Simulation summary

monoclinic C₁₃H₁₀NO₂P (C2)
functional: r²SCAN+rVV10
electron effective mass me* along the b direction: 3.2 m_e
electron effective mass at 19° from [101̄]: 41 m_e

orthorhombic LiC₄PN₄F₂ (Pbcm)
functional: DFT-r2SCAN
electron effective mass me* along the b direction: 2.6 m_e
me* along c: 4.5 m_e
electron effective mass along a: 5.4 m_e

ZnGa2Te4 (I-42m)
functional: r²SCAN+rVV10
in-plane electron effective mass m*ab: 0.30 m_e
me* along c: 0.23 m_e

monoclinic ThP₂N₄ (C2)
functional: DFT-r2SCAN
electron effective mass perpendicular to the bc plane: 1.1 m_e
electron effective mass me* along the b direction: 2.5 m_e
me* along c: 4.6 m_e

CaV2O(PO4)2 (Pnma)
functional: r²SCAN+U
electron effective mass me* along the b direction: 15 m_e

NaCuRe2O8 (C2/m)
functional: DFT-r2SCAN
electron effective mass me* along the b direction: 2.9 m_e
electron effective mass along a direction 7° from [100]: 4.3 m_e
electron effective mass in a direction tilted 7 degrees from the perpendicular to the ab plane: 8.2 m_e

monoclinic CeKBr₃ (C2/m)
functional: r²SCAN+U
electron effective mass me* along the b direction: 2.5 m_e
electron effective mass along a: 15 m_e

BaIn2Te2S2 (Cccm)
functional: r²SCAN+rVV10
electron effective mass along a: 0.27 m_e
me* along c: 0.54 m_e
electron effective mass me* along the b direction: 1.2 m_e

monoclinic SrP₄ (P2₁/c)
functional: r²SCAN+rVV10
electron effective mass at 15° from [101]: 0.36 m_e
electron effective mass me* along the b direction: 1.6 m_e
electron effective mass along [101̄]: 2.9 m_e

monoclinic MnRbIBr₂ (P2₁/m)
functional: r²SCAN+U+rVV10
electron effective mass me* along the b direction: 1.0 m_e
effective mass of electrons at an angle of 3° to the normal of the (100) plane: 1.8 m_e
me* (3° from [001]): 2.2 m_e

triclinic MnCo₃Li₄O₈ (P1̄)
functional: r²SCAN+U
electron effective mass at 2° from [11̄0]: 1.3 m_e
electron effective mass along a direction 29° from [100]: 3.4 m_e
electron effective mass in a direction tilted 6 degrees from the perpendicular to the ab plane: 14 m_e

orthorhombic AlYBa₂S₅ (Cmc2₁)
functional: r²SCAN+rVV10
electron effective mass along a: 0.31 m_e
me* along c: 0.51 m_e
electron effective mass me* along the b direction: 1.2 m_e

tetragonal GdCsS₄ (P4/nbm)
functional: r²SCAN+rVV10
in-plane electron effective mass m*ab: 0.51 m_e
me* along c: 4.2 m_e

RbNbF6 (R-3)
functional: DFT-r2SCAN
in-plane electron effective mass m*ab: 25 m_e
me* along c: 27 m_e

monoclinic Ag₃TlNa₂Br₆ (C2/m)
functional: r²SCAN+rVV10
electron effective mass me* along the b direction: 0.49 m_e
electron effective mass in a direction tilted 5 degrees from the perpendicular to the ab plane: 0.63 m_e
electron effective mass along a direction 5° from [100]: 1.3 m_e

orthorhombic VKCl₅ (Imm2)
functional: r²SCAN+U+rVV10
electron effective mass along a: 6.4 m_e
electron effective mass me* along the b direction: 18 m_e

ZnB4O7 (Cmcm)
functional: DFT-r2SCAN
me* along c: 0.50 m_e
electron effective mass along a: 0.75 m_e
electron effective mass me* along the b direction: 0.95 m_e

chalcostibite-type CuSbSe₂
functional: r²SCAN+rVV10
electron effective mass along a: 0.35 m_e
electron effective mass me* along the b direction: 0.57 m_e
me* along c: 0.73 m_e

CaYCuS3 (P21/m)
functional: DFT-r2SCAN
electron effective mass me* along the b direction: 0.33 m_e
electron effective mass along a: 0.41 m_e

Pd2V2O7 (C2/c)
functional: DFT-r2SCAN
me* (8° from [001]): 1.1 m_e
electron effective mass me* along the b direction: 2.2 m_e
effective mass of electrons at an angle of 8° to the normal of the (100) plane: 4.7 m_e

ZrTe2Br2 (C2/m)
functional: r²SCAN+rVV10
electron effective mass along [101̄]: 0.12 m_e
electron effective mass at 4° from [101]: 2.3 m_e
electron effective mass me* along the b direction: 2.7 m_e

monoclinic CrNaCl₄ (C2/c)
functional: r²SCAN+U+rVV10
electron effective mass along [101]: 8.7 m_e
electron effective mass at 11° from [101̄]: 9.4 m_e
electron effective mass me* along the b direction: 38 m_e

monoclinic Ti₅Sr₄Si₄O₂₂ (C2/m)
functional: DFT-r2SCAN
electron effective mass along a: 0.61 m_e
electron effective mass me* along the b direction: 0.69 m_e

trigonal K₂FrAt₃ (P3̄m1)
functional: r²SCAN+rVV10
in-plane electron effective mass m*ab: 0.28 m_e
me* along c: 0.27 m_e

tetragonal SnMnK₂Te₄ (I4̄2m)
functional: r²SCAN+rVV10
in-plane electron effective mass m*ab: 0.42 m_e
me* along c: 0.47 m_e

lomonosovite (Na₅Ti₂Si₂O₁₃P)
functional: DFT-r2SCAN
electron effective mass at 5° from the b axis: 28 m_e

monoclinic VSrTlS₄ (P2₁/m)
functional: r²SCAN+rVV10
electron effective mass me* along the b direction: 0.89 m_e
electron effective mass along a direction 18° from [100]: 1.4 m_e
electron effective mass in a direction tilted 18 degrees from the perpendicular to the ab plane: 5.8 m_e

3R-MoS₂
functional: r²SCAN+rVV10
in-plane electron effective mass m*ab: 0.56 m_e
me* along c: 1.6 m_e
measured: MoS2 (P63/mmc): electron mass 0.85 m_e (approximate, electron-doped surface layer, density of order 1e13 cm-2, ARPES)

rhombohedral NpYCa₂O₆ (R3)
functional: DFT-r2SCAN
in-plane electron effective mass m*ab: 15 m_e
me* along c: 16 m_e

monoclinic PbAg₃F₇ (Cm)
functional: DFT-r2SCAN
effective mass of electrons at an angle of 10° to the normal of the (100) plane: 0.46 m_e
electron effective mass me* along the b direction: 0.52 m_e
me* (10° from [001]): 0.61 m_e

Li4VO4F (Cc)
functional: DFT-r2SCAN
electron effective mass me* along the b direction: 7.9 m_e
electron effective mass along a: 10 m_e

tetragonal GaAgCl₄ (I4̄)
functional: r²SCAN+rVV10
in-plane electron effective mass m*ab: 0.48 m_e
me* along c: 0.47 m_e